According to hybrid DFT (HSE06), Pd_{Si} in β-Si3N4 (charge -2, spin 1, about Cs symmetry, nucleus: N with 3 Si at 1.74 to 1.76 Å, 3.0 Å from the atom with the most spin) has a p-orbital spin population in the atom's PAW sphere of 0.019 electrons.